freestanding ZrO<sub>2</sub> membrane with (001) faces and 6 cation layers, derived from the polar oIII polymorph (Pca2_1), polar axis along c, 1×2 supercell (53 Å²) with 2 OH⁻ adsorbed on the positive surface and 2 H⁺ on the negative surface, 2 La substituting for Zr and 1 oxygen vacancy, dopants in the outermost cation layer of the positive polar surface by LDA on r2SCAN+rVV10 geometries (remark: not checked against measurements; sensitive to the arrangement of H) => E<sub>vac</sub> offset change vs. undoped film (P+ face minus P− face) -0.33 eV
freestanding ZrO<sub>2</sub> membrane with (001) faces and 6 cation layers, derived from the polar oIII polymorph (Pca2_1), polar axis along c, 1×2 supercell (53 Å²) with 2 OH⁻ adsorbed on the positive surface and 2 H⁺ on the negative surface, 2 Y substituting for Zr and 1 oxygen vacancy, dopants in the outermost cation layer of the positive polar surface by LDA on r2SCAN+rVV10 geometries (remark: not checked against measurements; includes a lasting rearrangement of the host; sensitive to the arrangement of H) => E<sub>vac</sub> offset change vs. undoped film (P+ face minus P− face) 0.14 eV
a free-standing (001) film of 6 cation layers cut from monoclinic (P21/c) Hf0.5Zr0.5O2, Hf and Zr in alternate planes, 2×1 cell, bare, doped with 2 In for Hf and 1 O vacancy per 53 Å² cell, dopants in the middle layers by r2SCAN+rVV10 (remark: not checked against measurements; its sign can depend on which middle layer the dopants took) => change in the vacuum-level step ΔE<sub>vac</sub> due to doping (high-E<sub>vac</sub> minus low-E<sub>vac</sub> surface, labeled before doping) -0.32 eV
unsupported (-111) nanosheet comprising 6 cationic layers of m-HfO<sub>2</sub> (P21/c), 2 H<sub>2</sub>O adsorbed per face, 2 Gd for Hf and 1 O vacancy per 44 Å² cell, dopants in the outermost cation layer by LDA on r2SCAN+rVV10 geometries (remark: not checked against measurements; sensitive to the arrangement of H) => change in vacuum-level offset upon doping (face nearer the dopants minus far face) -1.44 eV